Calculated properties

Q: What does DFT (r2SCAN) give for Zr₆N₅ in C2/m?
A: The shear modulus G is 124 GPa and the Young's modulus is 315 GPa.

Task: estimate the r²SCAN+rVV10 result for Bi(N3)3 in P-1.
Answer: shear modulus G 15 GPa and Young's modulus 37 GPa

Q: What does DFT (r2SCAN) give for Ni₃Pt₂B₂ in C2/m?
A: The shear modulus G is 72 GPa and the Young's modulus is 197 GPa.

Task: estimate the DFT (r2SCAN) result for Tb₂Fe₃Al in P2₁.
Answer: shear modulus G 47 GPa and Young's modulus 117 GPa

Task: estimate the DFT (r2SCAN) result for MgScO(BO3) in Pnma.
Answer: shear modulus G 72 GPa and Young's modulus 185 GPa

Task: estimate the DFT (r2SCAN) result for MgCd₂Se₃ in Cc.
Answer: shear modulus G 16 GPa and Young's modulus 43 GPa

Q: What does DFT (r2SCAN) give for ZrCoGa in P6̄2m?
A: The shear modulus G is 73 GPa and the Young's modulus is 187 GPa.

Task: estimate the r²SCAN+rVV10 result for GdSnTe in P4/nmm.
Answer: shear modulus G 34 GPa and Young's modulus 86 GPa